According to r2SCAN+rVV10 with HSE06 band edges, Fm-3m Ag(100) on P42/nmc ZrO2(001) (remark: this method failed a lab check: a barrier's change between two metals on one substrate) has an E_c − E_F at the interface of 0.989 eV and an E_F − E_v at the interface of 4.70 eV. According to r2SCAN+rVV10, TaMoN(001) [P4/nmm] on SrTe(100) [Fm-3m] has a closest atomic contact across the interface of 2.93 angstrom and a potential step due to the interface dipole of 0.0455 eV. At the r2SCAN+rVV10 level, P63/mmc Dy(10-10) on Cmcm InVO4(011) (remark: this method failed a lab check: work of separation) shows a separation work of 4.09 J/m². According to r2SCAN+rVV10 with HSE06 band edges, AgLaOS(001) [P4/nmm] with a ZrSi2(010) [Cmcm] overlayer (remark: this method failed a lab check: a barrier's change between two metals on one substrate) has an E_c − E_F at the interface of -0.0345 eV and an E_F − E_v at the interface of 2.43 eV.